a Si dangling bond (backed by three Si) near the interface of HfSiO4 on Si(001), 0.5 Å into the Si from interface 2, the lower (001) face of Si against HfSiO4, total charge 0, reaction: Si• + HF → Si-F + H | LC-ωPBE (remark: one path at one site in one model; the released atom ends up bonded, not free; not checked against measurements) | activation energy of the forward reaction 1.66 eV | backward barrier 1.87 eV | reaction energy, ΔE -0.21 eV
CH3CH on Rh(100) | RPBE//rev-vdW-DF2 (remark: the same calculation in rev-vdW-DF2 missed its lab check) | formation energy w.r.t. CH4(g) + H2(g) 1.87 eV
bare Si0.5Ge0.5(100), with buckled dimers (p(2×2)), one impact of a neutral 50 eV Ar atom, incident at 30° from the normal, on a line that passes 1.60 Å from Ge 1.5 Å below the top and 0.75 Å from Ge 2.9 Å below the top, slab at 0 K | r²SCAN molecular dynamics (remark: one trajectory, not a mean) | final kinetic energy of the remaining atoms after 517 fs 4.02 eV | ΔE_pot at end of run (517 fs) 7.60 eV | cumulative energy removed by heat-bath damping at the end of the run (t = 517 fs) 22.86 eV
amorphous Ta2O5 with 4.7 OH per nm², surface Ta atom (bonded to 5 O, and to N of the adsorbate; 3.7 Å below the adsorbate-free surface's top heavy atom) beside intact adsorbed SiMe3(NMe2), coverage 0.79 per nm² | HSE06 ΔSCF on r²SCAN+rVV10 geometries (remark: its lab check passed, but had no case like this; one small patch, and a learned potential made the glass; the surface is metastable, as it has a lower form; at best metastable, as a reacted form is lower; less sure for a transition metal in a compound) | E_B(Ta 4f7/2) − E_B(substrate Ta 4f7/2) -0.31 eV
perovskite SrTiO3 with 1 Bi and 1 Na both substituting for Sr per 8 formula units, lowest-total-energy arrangement found, relaxed lattice and positions, Pmm2, c ≥ b ≥ a in pseudocubic axes | LDA (remark: not checked against measurements; functionals give different space groups; omits the quantum motion that keeps real SrTiO3 non-polar; includes local shifts around the defects) | mean polar off-centring of titanium along the a axis 0.000 Å | mean polar displacement Δ_Ti along b 0.000 Å | mean polar off-centring of titanium along the c axis 0.097 Å
the gas-phase protolysis Mo(OH)F5 + H2O → Mo(OH)2F4 + HF | ωB97X-D3(BJ) | d(Mo–O) of the new bond in the first product 1.83 Å | MBO of the newly formed Mo–O bond in product 1 1.19 | Hirshfeld charge q(Mo) in the first product 1.09 e | newly formed H–F bond distance in product 2 0.93 Å | Mayer bond order between the newly bonded H and F atoms in the second product 0.97
NH2 adsorbed on bare monoclinic ZrO2(001), coverage 0.93 per nm², intact | r²SCAN+rVV10 (remark: the surface is metastable, as it has a lower form) | Q_Bader(adsorbate), net -0.28 e | adsorbate-induced shift of the vacuum level -0.40 eV | modulus of the adsorbate's Hirshfeld-projected spin magnetic moment 0.45 μ_B
PtF6/HCHO process for Pt, PtF6(g) + 3 HCHO(g) → Pt(s) + 3 CO(g) + 6 HF(g) | rev-vdW-DF2 (remark: this method missed its lab check, putting depositions too far uphill) | reaction energy from total electronic energies -7.33 eV | reaction free energy ΔG(T = 200 °C, p_i = 1 bar for each gas) -10.76 eV | reaction free energy ΔG(T = 300 °C, p_i = 1 bar for each gas) -11.45 eV | reaction free energy ΔG(T = 400 °C, p_i = 1 bar for each gas) -12.13 eV
polar orthorhombic (Pca21) HfO2 with Eu on 18.8% of the cation sites and compensating vacancies on 4.69% of the O sites, stress-free, one quasi-random Hf26Eu6O61 cell | HSE06 (remark: the polar phase is strongly distorted; a more distorted form of the stress-free polar phase is lower) | orientationally averaged static dielectric constant, clamped cell 25.5 | static dielectric constant along the long a axis at fixed strain 22.9 | constant-strain static dielectric constant, b-axis component 23.5 | static relative permittivity ε_r along the polar c-axis at constant strain 30.0
ordered Hf0.5Zr0.5O2 in Pc, #7, (Vac_O + Y_Hf) complex, ordered alloy, ground-state structure in each charge state | HSE06 (remark: not checked against measurements) | variation in defect formation energy with Fermi level at the top of the valence band, charge state +1, isotropic volume change of -1.5% 106 meV | variation in defect formation energy with Fermi level at the top of the valence band, charge state +1, isotropic volume change of +1.5% -111 meV | formation enthalpy change of the defect in charge state +1 with -2% equibiaxial strain in the (001) plane, Fermi energy at the valence-band edge 88 meV | formation enthalpy change of the defect in charge state +1 with +2% equibiaxial strain in the (001) plane, Fermi energy at the valence-band edge -133 meV | change in defect formation energy at -1% strain under uniaxial stress along [100], charge state +1, Fermi level at the VBM 28 meV | change in defect formation energy at +1% strain under uniaxial stress along [100], charge state +1, Fermi level at the VBM -35 meV
bare MgO(100), ordered monolayer of the sulfonic acid C12H26O3S (R-SO3H → RSO3* + H*, R = dodecyl, H* on a surface anion) | optB88-vdW on rev-vdW-DF2 geometries (remark: this kind of calculation missed its lab check) | energetically most favorable coverage on a per-molecule basis (out of 3.25, 3.79 and 4.55) 4.55 molecules/nm²
amorphous gallium-zinc oxide (2:1 Ga:Zn), Ga atom (bonded to 4 O; 3.84 Å from the defect) at interstitial H (charge -1; as H on metal; nearest metals Zn at 1.6 Å, Zn at 1.7 Å, Zn at 2.8 Å, Ga at 3.0 Å and Zn at 3.1 Å) | r²SCAN (remark: not checked against measurements; a learned potential made the glass; usually not the lowest form at this charge; without the cell's charged background, about 0.2 eV higher per unit of positive charge; with the core hole its sign may differ) | Ga 1s binding energy shift in the initial-state approximation, relative to the Ga mean in the pristine film -0.07 eV | initial-state Ga 1s core-level shift (CLS) from the same atom's binding energy in the pristine structure -0.07 eV